Calculations on a sheet of Sb2S3 in R-3m (3 layers) with SCAN yield an electron affinity χ of 5.14 eV.
With DFT (r2SCAN), we obtain for Pb6S3SeTe2(110) in P2/m (11.5 Å film) an electron affinity χ of 4.09 eV.
Calculations on CaMgTe2(11-20) in P3m1 (7.1 Å film) with hybrid DFT (HSE06) yield an electron affinity χ of 2.58 eV.
With LDA+U, we obtain for an atomically thin sheet of NiO8Cl2 in R-3 (2 layers) an electron affinity χ of 5.45 eV.
Calculations on an atomically thin sheet of CdTeMoO6 in P-42_1m (2 layers) with WC yield an electron affinity χ of 5.04 eV.
With DFT-PBE, we obtain for the (110) surface of ScAlN2 in P4/mmm (10.7 Å film) an electron affinity χ of 2.37 eV.
Calculations on LiInAsCl(11-20) in R3m (4.2 Å film) with DFT-PBEsol yield an electron affinity χ of 3.26 eV.
With DFT-PBE, we obtain for an atomically thin sheet of Pb4SeS3 (remark: doubtful) an electron affinity χ of 2.91 eV.